Simulation summary

We ran HISS on CaPd2As2P2 [Immm] and found that its atomic volume is 21 Å³/atom.
We ran GGA-PBEsol on Fr$_2$RbBiH$_6$ [Fm$\bar{3}$m, #225] and found that its hole effective mass (harmonic mean over directions) is 0.880 m_0, its Voigt–Reuss–Hill shear modulus is 8.56 GPa, its Young's modulus (Voigt–Reuss–Hill average) is 21.71 GPa, its C<sub>11</sub> is 35.27 GPa, its C<sub>12</sub> is 5.83 GPa and its C<sub>44</sub> is 5.85 GPa.
We ran r2SCAN meta-GGA on GaBP<sub>2</sub> [#8] and found that its atomic volume is 16 Å³/atom.
We ran HSE06+D3(BJ) on lithium fluorosulfonate [#12] ((001) biaxial strain, ε = +1.5%) and found that its computed band gap E<sub>g</sub> is 8.1 eV.
When WMoTa<sub>2</sub>N<sub>4</sub> [#38] is calculated with r2SCAN meta-GGA, the ΔE<sub>f</sub> is -0.8 eV atom⁻¹.
When Sn3Ge5 [Cm] (+3% biaxial strain in the (001) plane) is calculated with MACE-MPA-0 (machine-learned potential), the atomic volume is 29 Å³/atom.
When Pt<sub>5</sub>Ta [#10] is calculated with PET-OMat-S (machine-learned potential), the atomic volume is 16 Å³/atom.
When Mg7In [Fm-3m] is calculated with HSE06 hybrid DFT (remark: doubtful: it includes the strain energy of another functional's geometry), the ΔE<sub>f</sub> is 0.0 eV atom⁻¹.
When BaMgW2O8 [I-4m2] is calculated with HSE06 hybrid DFT, the lowest zone-center optical phonon frequency (negative if imaginary) is -179.6 cm^-1.
We ran r2SCAN meta-GGA on Pb2AlTaO6 [Fm-3m] (remark: without LO-TO splitting) and found that its highest-frequency Γ mode without LO–TO splitting is 833 cm^-1.
We ran HSE06 hybrid DFT on MnRbSe<sub>2</sub> [#119] and found that its computed band gap E<sub>g</sub> is 0.0 eV.
We ran HSE06 hybrid DFT on PbPtCd<sub>2</sub>Sr [#107] (constrained to the SrMg<sub>2</sub>PtPb lattice) and found that its computed band gap E<sub>g</sub> is 0.0 eV.
We ran GGA-PBEsol on ZrCr5Ga2 [P-4m2] (remark: without LO-TO splitting) and found that its highest-frequency Γ mode without LO–TO splitting is 330 cm^-1.
When NbCrBa<sub>2</sub>SO<sub>5</sub> [#107] is calculated with SevenNet-0 (machine-learned potential) (remark: not the ground state), the atomic volume is 15 Å³/atom.
We ran HSE06 hybrid DFT on AuNi<sub>4</sub>Zr [#216] and found that its lowest zone-center optical phonon frequency (negative if imaginary) is 125.7 cm^-1.
We ran rVV10 on SbAs<sub>3</sub>O<sub>4</sub>F<sub>4</sub> [#1] and found that its ΔE<sub>f</sub> is -1.7 eV atom⁻¹.